Calculated properties

Q: What does r2SCAN on HSE06 geometries give for a pair made of the oxygen self-interstitial and a substitutional niobium impurity at the hafnium site in m-hafnium(IV) oxide (charge 0, spin 1/2, about C1 symmetry, nucleus: Hf with 8 O at 2.04 to 2.36 Å, 2.18 Å from the atom with the most spin) (remark: this charge is never the stable one; the isotropic part lacks core polarization)?
A: The A_iso(¹⁷⁷Hf) is -19.4 MHz and the ¹⁷⁷Hf anisotropic hyperfine parameter b (A∥ = a + 2b) is -0.64 MHz.